ordered Cd0.5Hg0.5Se [Cm, no. 8], (010) facet, 10.8 Å film by HISS => calculated band gap 1.77 eV
double perovskite Ba2MoO6Y by PBEsol+DMFT => calculated band gap 0.00 eV
Hf2Se10Ti2V [C2/m, no. 12] by HSEsol => calculated band gap 0.00 eV
ordered Ga0.2Al0.8P0.8As0.2 [Cm, no. 8], (010) facet, 3.9 Å film by WC => calculated band gap 2.13 eV